With r2SCAN, we obtain for Sr3Ga8 (Immm, orthorhombic) a R at λ = 450 nm of 52 %, a R at λ = 550 nm of 51 %, a R at λ = 633 nm of 56 % and a R at λ = 650 nm of 56 %. Calculations on YZrRh (P-62m) with r2SCAN yield a R at λ = 450 nm of 47 %, a R at λ = 550 nm of 41 %, a R at λ = 633 nm of 47 % and a R at λ = 650 nm of 48 %.